When MgCdInCl5 (C2/c) is calculated with r2SCAN+rVV10, the E_f is -1.56 eV atom⁻¹.
When MgGeAs2 (I-42d) is calculated with r2SCAN meta-GGA, the modulus of elasticity in shear is 29.3 GPa, the Young's modulus (Y) is 75.6 GPa, the negative ratio of transverse to axial strain is 0.29, the crystallographic density Dx is 4.15 g/cm^3, the incompressibility K is 59.3 GPa and the elastic anisotropy (universal index) is 0.84.
We ran r2SCAN meta-GGA on MgZnAl (Pnma) and found that its C44 is 49.5 GPa, its C55 is 20.4 GPa and its C66 is 29.7 GPa.
We ran r2SCAN meta-GGA on CaNi₅Ga₂ (Immm, #71) and found that its Ni 3d orbital occupancy per atom is 8.9, its EF-referenced center of mass of the occupied Ni 3d partial DOS is -1.70 eV, its Ga 4s orbital occupancy per atom is 1.4, its EF-referenced center of mass of the occupied Ga 4s partial DOS is -6.97 eV, its Ga 4p orbital occupancy per atom is 2.6 and its EF-referenced center of mass of the occupied Ga 4p partial DOS is -3.27 eV.